Formula; System; Functional; Remark; Activation energy Ea (reference: reactants adsorbed separately) [eV]
the reaction MoO(OH)Cl2* + H* → MoOCl2* + H2O* on Mo(110); -; rev-vdW-DF2; "this method missed its lab check; the saddle is only one stage's, and another may be higher; DFT didn't follow the whole path; further bonds break past the saddle"; 1.47
surface step Al(CH₃)₂Cl* + RhCl(PF₃)₂* → Al(CH₃)₂Cl₂* + Rh(PF₃)₂* on the Al/Rh-terminated (110) face of RhAl; -; RPBE//rev-vdW-DF2; "only an estimate, as no saddle converged; further bonds break past the saddle"; 1.60
reaction Rh(EtCp)(CO)2* + H* → Rh(CO)2* + EtCpH* on Rh(111); EtCpH: 1-ethylcyclopentadiene; rev-vdW-DF2; "this method missed its lab check; the path may rise further; only an estimate, as no saddle converged"; 1.11
elementary step CH₃C(O)NCH₂* + O* → CH₃C(O)NCH* + OH* on Co(0001); -; RPBE//rev-vdW-DF2; -; 1.13
elementary step Ti(NH₂)F* + H* → Ti(NH₂)* + HF* on N/Ti-terminated TiN(100); -; RPBE//rev-vdW-DF2; "freeing the products takes more than this barrier; a much lower path may exist; a reactant or product has no intact minimum"; 2.41
elementary step CHCHCHCHCHO* + O* → CHCHCCHCHO* + OH* on Ru(0001); -; RPBE//rev-vdW-DF2; -; 1.49
reaction of adsorbed Si₂H₆ with adsorbed I to form adsorbed SiH₃SiH₂ and adsorbed HI on the Si-terminated (110) facet of Mo₃Si; -; r2SCAN+rVV10//rev-vdW-DF2; "the same calculation in rev-vdW-DF2 missed its lab check; an adsorbate has partly split"; 1.57
surface step Al(C₂H₅)₂* + ScCl₃* → Al(C₂H₅)₂Cl* + ScCl₂* on the Al/Sc-terminated (111) face of Al₃Sc; -; r2SCAN+rVV10//rev-vdW-DF2; "the same calculation in rev-vdW-DF2 missed its lab check; a lower path, on which other bonds change too, may exist; only an estimate, as no saddle converged"; 1.09
reaction Zr(N(CH3)2)2* + H* → Zr(N(CH3)2)* + HN(CH3)2* on Si-terminated ZrSi2(021) (axes c < a < b); -; optB88-vdW//rev-vdW-DF2; "the same calculation in rev-vdW-DF2 missed its lab check; the saddle is only one stage's, and another may be higher; DFT didn't follow the whole path"; 1.14
H₂O(ad) + O(ad) → 2 OH(ad) on (110)-oriented W; -; optB88-vdW//rev-vdW-DF2; "the same calculation in rev-vdW-DF2 missed its lab check; a lower minimum lies just before the saddle"; 0.39
the reaction Ir(acac)* + O* → Ir* + CH3C(O)2CHC(CH3)O* on Ir(111); acac: acetylacetonate; RPBE//rev-vdW-DF2; "the saddle is only one stage's, and another may be higher; DFT didn't follow the whole path"; 1.60
amidine formation on Ni(111) via Me-amd(ad) + CH₃CH₂OH(ad) → HMe-amd(ad) + CH₃CH₂O(ad); HMe-amd: N,N'-dimethylacetamidine, Me-amd: N,N'-dimethylacetamidinate; optB88-vdW//rev-vdW-DF2; the same calculation in rev-vdW-DF2 missed its lab check; 0.20
ε-TaN(101̄1) surface reaction Ta(NH₂)F₂(ad) + H(ad) → Ta(NH₂)F(ad) + HF(ad) (N termination); -; rev-vdW-DF2; "this method missed its lab check; freeing the products takes more than this barrier; a reactant or product has no intact minimum"; 2.70
conversion of HfCl₄* and H* to HfCl₃* and HCl* on the Si-terminated (210) facet of HfSi (unit cell with b < c < a); -; r2SCAN+rVV10//rev-vdW-DF2; "the same calculation in rev-vdW-DF2 missed its lab check; a reactant or product has no intact minimum"; 2.16
reaction Ti(N(CH3)2)2Cl2* + Al(N(CH3)2)2* → Al(N(CH3)2)2Cl* + Ti(N(CH3)2)2Cl* on Al-terminated γ-TiAl(110); -; rev-vdW-DF2; "this method missed its lab check; close to its periodic image, so may depend on the cell's size; a lower minimum lies just before the saddle"; 0.52
Cl ligand transfer (C5H5)TiCl3(a) + Al(CH₃)₂(a) → (C5H5)TiCl2(a) + Al(CH₃)₂Cl(a) on the (110) face of Al₃Ti terminated by aluminum; -; r2SCAN+rVV10//rev-vdW-DF2; "the same calculation in rev-vdW-DF2 missed its lab check; may include the slab's own magnetism; a lower minimum lies just before the saddle; further bonds break past the saddle; the top lies below the separated reactants or products"; -0.05
MoCl₅* + H* → MoCl₄* + HCl* on the Mo/N-terminated β-Mo₂N(001) surface; -; r2SCAN+rVV10//rev-vdW-DF2; "the same calculation in rev-vdW-DF2 missed its lab check; may include the slab's own magnetism; only an estimate, as no saddle converged; further bonds break past the saddle"; 1.93
the reaction CCCHO* + O* → CCCO* + OH* on Cu(111); -; RPBE//rev-vdW-DF2; -; 0.60
Si₃H₈* + F* reaction yielding SiH₃SiH₂SiH₂* + HF* on the Si-terminated (021) face of TiSi₂ in the C49 structure (axis convention a < c < b); -; RPBE//rev-vdW-DF2; "an adsorbate has partly split; the surface itself rearranges; a lower path, on which other bonds change too, may exist; a much lower path may exist"; 2.29
Al(C₂H₅)₂* + RuCl₄* -> Al(C₂H₅)₂Cl* + RuCl₃* on Al-terminated RuAl (100); -; optB88-vdW//rev-vdW-DF2; the same calculation in rev-vdW-DF2 missed its lab check; 0.08
surface reaction H₂O(ads) + O(ads) → 2 OH(ads) on Si-terminated NbSi₂(101̄2); -; rev-vdW-DF2; "this method missed its lab check; the surface itself rearranges"; 0.12
hexagonal MoSi₂(101̄1) surface reaction MoO(OH)(ad) + H(ad) → MoO(ad) + H₂O(ad) (Si termination); -; rev-vdW-DF2; "this method missed its lab check; the barrier may be far too high, as the path may not begin at the reactant's lowest pose; only an estimate, as no saddle converged"; 2.23